| Compound | System | Functional | Remark | Result |
|---|---|---|---|---|
| OH-terminated α-cristobalite SiO₂(101) bearing 4.9 single Si–OH groups per square nanometer | O atom (in C6H20Hf2N3O3; bonded to 2 Hf) of the adsorbed product of the step Hf-O-H* + Hf(NMe2)4 → Hf-O-Hf(NMe2)3* + HNMe2 (earlier: HfCl4 binds at O-H and loses Cl as HCl, then H2O replaces the grafted group's Cl with OH, releasing HCl (three times)), coverage 0.61 per nm² | r2SCAN ΔSCF on r2SCAN+rVV10 geometries | its lab check passed, but had no case like this; the product may have lower forms | O 1s binding energy (referenced to the vacuum level of the adsorbate-free surface, calibrated to one measured line) 535.52 eV; XPS chemical shift of O 1s from the substrate component -2.46 eV; O 1s core-level shift excluding final-state screening, relative to the same line of the substrate -1.27 eV; final-state component of the O 1s CLS (referenced to the substrate line) -1.19 eV |
| amorphous Al₂O₃ film with W(110) top and bottom electrodes and 6.2 × 10¹⁴ cm⁻² of extra oxygen | O atom (bonded to 3 W at 2.04 to 2.20 Å; 1.3 Å outside the electrode's outer plane) in a stack | PBEsol ΔSCF on r2SCAN geometries | atoms' shifts narrowly missed their lab check; one small model of the interface; the stack has a lower, rebuilt form; the oxide's binding energies are probably too high | EB(O 1s) relative to EF, calibrated to one measured peak 531.02 eV |
| clean α-Al₂O₃(0001) slab | surface O atom (bonded to 3 Al, and to Hf of the adsorbate; 0.1 Å below the adsorbate-free surface's top heavy atom; one of 3 alike) beside intact adsorbed HfCl4, coverage 0.73 per nm² | HSE06 ΔSCF on r2SCAN+rVV10 geometries | its lab check passed, but had no case like this; at best metastable, as a reacted form is lower | O 1s binding energy (referenced to the vacuum level of the adsorbate-free surface, calibrated to one measured line) 536.41 eV; XPS chemical shift of O 1s from the substrate component 1.18 eV |
| hydroxylated monoclinic HfO₂(1̄11) surface (2.3 terminal OH/nm², 2.3 bridging OH/nm²) | surface O atom (bonded to 3 Hf, and to Hf of the adsorbate; 1.3 Å below the adsorbate-free surface's top heavy atom) beside reacted HfI4 (split into HfI3 (on Hf and O) and I (on Hf)), coverage 0.76 per nm² | r2SCAN ΔSCF on r2SCAN+rVV10 geometries | its lab check passed, but had no case like this; other products may be lower | O 1s binding energy (referenced to the vacuum level of the adsorbate-free surface, calibrated to one measured line) 535.43 eV; XPS chemical shift of O 1s from the substrate component 0.22 eV; O 1s core-level shift excluding final-state screening, relative to the same line of the substrate 0.33 eV; final-state component of the O 1s CLS (referenced to the substrate line) -0.11 eV |
| amorphous InGaZnO₄ with 6.9 OH groups/nm² | O atom (bonded to 2 H, and to Ga of the surface; donating an H bond to O) of intact adsorbed H2O, coverage 0.86 per nm² | HSE06 ΔSCF on r2SCAN+rVV10 geometries | its lab check passed, but had no case like this; one small patch, and a learned potential made the glass; the surface is metastable, as it has a lower form | O 1s binding energy (referenced to the vacuum level of the adsorbate-free surface, calibrated to one measured line) 537.76 eV; XPS chemical shift of O 1s from the substrate component 3.23 eV |
| Ir(111) surface with a 1/4 ML (2×2) oxygen overlayer in fcc hollow sites | O atom (bonded to 2 H, and to Ir of the surface) of intact adsorbed H2O, coverage 0.98 per nm² | PBEsol ΔSCF on r2SCAN+rVV10 geometries | - | EB(O 1s) (EF = 0, calibrated to one experimental line) 533.42 eV |
| adsorbate-free Rh(111) | O atom (in OS; bonded to S) of reacted SOCl2 (split into OS (on Rh) and 2 × Cl (on Rh)), coverage 1.01 per nm² | RPBE ΔSCF on r2SCAN+rVV10 geometries | other products may be lower | EB(O 1s) (EF = 0, calibrated to one experimental line) 529.91 eV |
| adsorbate-free Mo(110) | O atom (bonded to C and Si, and to 2 Mo of the surface) of intact adsorbed Si(OEt)4, coverage 0.89 per nm² | r2SCAN ΔSCF on r2SCAN+rVV10 geometries | its lab check passed, but had no case like this; partly dissociated, with a bond stretched by over 18% | EB(O 1s) (EF = 0, calibrated to one experimental line) 532.01 eV |
| hydroxylated anatase TiO2(001), with 4.7 terminal OH per nm² | surface O atom (bonded to H and Ti, and to Zn of the adsorbate; donating an H bond to O; 0.1 Å below the adsorbate-free surface's top heavy atom) beside the adsorbed product of the step O-H* + ZnEt2 → O-ZnEt* + C2H6, coverage 0.78 per nm² | PBEsol ΔSCF on r2SCAN+rVV10 geometries | its lab check passed, but had no case like this; the real surface's full reconstruction is left out; the product may have lower forms | O 1s binding energy (referenced to the vacuum level of the adsorbate-free surface, calibrated to one measured line) 536.57 eV; XPS chemical shift of O 1s from the substrate component 0.88 eV |
| (111) face of TiN with NH filling all positions of the missing next nitrogen layer | O atom (in ClMoO2; bonded to Mo; accepting 2 H bonds from N; one of 2 alike) of the adsorbed product of the step N-H* + MoO2Cl2 → N-MoO2Cl* + HCl, coverage 1.08 per nm² | PBEsol ΔSCF on r2SCAN+rVV10 geometries | its lab check passed, but had no case like this; an idealized termination; the product may have lower forms | EB(O 1s) (EF = 0, calibrated to one experimental line) 530.35 eV |